Simulation summary

When Se at the C position (Se(C)) (next to 4 Mo and 2 W) in ordered W0.5Mo0.5C (space group Imm2) (1/16 substitution) is calculated with HSE, the density of states within about 0.4 eV of the Fermi level is 0.120 states/eV per atom.
We ran r²SCAN on Sn at the Ga position (Sn(Ga)) in NaCl-type gallium monotelluride (1/27 substitution) (remark: doubtful) and found that its density of states within about 0.4 eV of the Fermi level is 0.472 states/eV per atom.
When Ge at the In position (Ge(In)) (site 4 of 6) in In6AlSb7 (space group Cm) (1/18 substitution) is calculated with r²SCAN (remark: doubtful), the substitution energy is 1.3 eV.
When Ni substituting for Mn in Mg3MnO4 (space group Cmmm) (1 in 8) is calculated with GGA-PBEsol, the net spin moment of the cell is 3 μB and the largest spin moment on one atom is 4.214 μB.
We ran HSE on ordered CdSe0.5Te0.5 (space group I-42d) and found that its bulk modulus is 45 GPa.
When a 2D slab of MnRuSe2 (space group P-4m2) (4L) is calculated with PBEsol+DMFT, the largest lasting moment of a d shell in the paramagnet is 2.867 μB and the largest instantaneous moment of a d shell is 3.257 μB.
When the (100) surface of Ti2IrSi2 (space group P4/mbm) (12.2 Å film) is calculated with HISS, the calculated band gap is 0.0 eV.
We ran r²SCAN on a neutral Pd-on-Ta antisite (Pd(Ta)) in TaNb6Pd (space group I4/mmm) (32-atom cell, chemical potentials of the pure elements) and found that its formation energy is -0.6 eV.
When a neutral Ag self-interstitial (Ag(i)) in AgCr4AlS8 (space group F-43m) (28-atom cell, chemical potentials of the pure elements) is calculated with SCAN+rVV10 (remark: not the ground state; doubtful: it includes the strain energy of another functional's geometry), the formation energy is 2.5 eV.
When Sc2AgZn (space group Pmma) is calculated with PET-OMat-S (machine-learned potential), the volume is 20 Å³ per atom.
We ran HSE on MoIrAl (001) (space group Imma) (thickness t = 11.2 Å) and found that its calculated band gap is 0.0 eV.
When Rh3CoGa4 (110) (space group P4/mmm) (thickness t = 8.4 Å) is calculated with GGA-PBEsol, the work function is 5.0 eV.
When Sc6As2PSb2Bi (space group C2/m) is calculated with r²SCAN, the formation energy is -1.3 eV per atom.
We ran r²SCAN on a neutral Au vacancy (12-fold site) in Au8AgIn2 (space group Immm) (33-atom cell, from the pure elements) and found that its formation energy is 0.4 eV.
When I at the Se position (I(Se)) (next to 4 Cd) in Mg2Cd4S3Se3 (space group P3m1) (1/12 substitution) is calculated with r²SCAN, the calculated widest gap near the Fermi level is 1.387 eV and the calculated gap between filled and empty levels is 0.000 eV.
When a sheet of HfTi2VSe8 (space group P2/m) (2 layers) is calculated with BEEF-vdW, the work function is 5.7 eV.